First-principles data

- a-InGaZnO4 (low density, 5.53 g/cc), Zn atom (bonded to 4 O; to 5 O without the defect; 3.44 Å from the defect) at an O vacancy (charge 0; the missing O was bonded to 2 In and 1 Zn; nearest metals In at 1.6 Å, In at 1.9 Å, Zn at 3.4 Å, Zn at 3.4 Å and Zn at 3.5 Å): LAK on r²SCAN geometries (remark: such values missed their lab check; a learned potential made the glass) zinc-67 quadrupolar coupling C_Q -23.9 MHz